First-principles data

Q: What does r²SCAN with the gap of HSE06, with independent particles give for AlNbO6Ti (No. 102)?
A: The film's extinction coefficient k at 193 nm is 1.60 and the film's refractive index n at 193 nm is 1.90.

Q: What does r²SCAN, with independent particles give for CuSe8Ta4 (No. 216)?
A: The film's extinction coefficient k at 193 nm is 2.47, the film's refractive index n at 193 nm is 2.37 and the thickness for an optical density of 3 at 193 nm is 42 nm.

Task: estimate the r²SCAN, with independent particles result for BaMgSi (P4/nmm).
Answer: film's extinction coefficient k at 193 nm 1.82 and film's refractive index n at 193 nm 0.72

Q: What does r²SCAN with the gap of HSE06, with independent particles give for GdS3Sc (No. 62)?
A: The film's extinction coefficient k at 193 nm is 1.64 and the film's refractive index n at 193 nm is 2.34.

Q: What does r²SCAN+U with the gap of HSE06, with independent particles give for trirutile O6Ta2V?
A: The film's extinction coefficient k at 193 nm is 1.19 and the film's refractive index n at 193 nm is 2.45.

Task: estimate the r²SCAN with the gap of HSE06, with independent particles result for FeGaN2 (No. 33).
Answer: film's extinction coefficient k at 193 nm 1.51 and film's refractive index n at 193 nm 2.04

Q: What does r²SCAN, with independent particles give for orthorhombic perovskite O3OsSr?
A: The film's extinction coefficient k at 193 nm is 0.80, the film's refractive index n at 193 nm is 2.28 and the thickness for an optical density of 3 at 193 nm is 130 nm.

Q: What does r²SCAN with the gap of HSE06, with independent particles give for ordered Sr2AlTa0.375Nb0.625O6 (No. 166)?
A: The film's extinction coefficient k at 193 nm is 1.26 and the film's refractive index n at 193 nm is 2.29.

Q: What does r²SCAN, with independent particles give for BaOs3ReSi4 (No. 11)?
A: The film's extinction coefficient k at 193 nm is 2.06, the film's refractive index n at 193 nm is 2.27 and the thickness for an optical density of 3 at 193 nm is 50 nm.

Q: What does r²SCAN with the gap of HSE06, with independent particles give for Ba4Ge2N5NaO (No. 2)?
A: The film's extinction coefficient k at 193 nm is 1.09 and the film's refractive index n at 193 nm is 2.18.

Q: What does r²SCAN, with independent particles give for H4NiSc3 (No. 123)?
A: The film's extinction coefficient k at 193 nm is 1.45 and the film's refractive index n at 193 nm is 1.40.

Task: estimate the r²SCAN with the gap of HSE06, with independent particles result for CdN4WZn2 (No. 31).
Answer: film's extinction coefficient k at 193 nm 1.35 and film's refractive index n at 193 nm 2.68